DFT results

rhodium (Fm-3m, no. 225), unsupported (111) film with a thickness of 0.66 nm, made, 3 atomic layers, with 8 H atoms/nm² adsorbed in an ordered layer on the top face by DFT (r2SCAN) (remark: magnetic here, unlike the bulk, perhaps spuriously; functionals differ widely on its moments) => density of states at the Fermi level (per atom of the conductor) 1.37 states/(eV atom)
O interstitial at the Σ5 (210)[001] symmetric tilt grain boundary in CsCl-type RuAl, one solute atom per 1.19 nm² by DFT-PBEsol (remark: not checked against measurements) => Rice-Wang change in the work of separation per solute atom (negative if embrittling) (solute at its most stable site on either fracture surface) -1.75 eV
germanium-doped P6₃mc ZnO with 1.39% substitution on the zinc sublattice (5.9×10²⁰ dopant atoms/cm³), periodic array of neutral dopants, at the undoped r2SCAN lattice, no spin-orbit coupling by TASK on r²SCAN geometries (remark: the same calculation in HSE06 missed its lab check) => calculated change in the band gap on doping (between the host-like band edges) -0.142 eV
gaseous PH3, name: phosphine by ωB97M-V//ωB97X-D3(BJ) => P 3p share of the orbital emptied by vertical ionization 75 %, P 3s share of the orbital emptied by vertical ionization 16 %, H 1s share of the orbital emptied by vertical ionization 8 %, root-mean-square radius of the orbital emptied by vertical ionization 1.4 Å